Calculated properties

HfS5SeSn2, two-dimensional (2D) nanosheet, -1.5% biaxial strain in its plane / PBEsol (remark: doubtful) / ionization potential (IP): 6.18 eV
As2Ga2InSb (space group Imm2) / PBEsol / atomic volume: 26.3 Å³/atom
As4Mg3Pd3 (space group R3m), on the lattice of Mg3Ni3As4 / PBEsol (remark: doubtful) / near-Fermi-level density of states (DOS, window half-width ≈ 0.2 eV): 0.448 states/eV per atom
FeTaO2Te2 (space group P2/m) / LAK / magnetic moment: 0.00 μB/atom
ordered Sn0.5Ge0.5Se (space group Pmc21) / LDA (remark: doubtful: the k-points may have missed a band edge, or a crossing of bands) / CBM effective mass: 0.24 m_e
SnSi3O8 (space group C2/m), +1% uniaxial strain along [010] / PBE / a-axis length: 8.641 angstrom / b-axis length: 5.763 angstrom / cell parameter along the c axis: 4.386 angstrom / volumetric mass density: 5.034 g/cc / average nearest-neighbor distance: 1.826 angstrom / shortest bond length from Sn to its first coordination sphere: 2.026 angstrom
ordered Sn0.2Si0.8C (space group P3m1) / optB88-vdW (remark: doubtful: it includes the strain energy of another functional's geometry) / E_f: 0.04 eV per atom
Fe3Te3Tl (space group P63/m), -1% uniaxial strain along [0001] / HSE06 / maximum spin magnetic moment on a single atom: 2.769 μ_B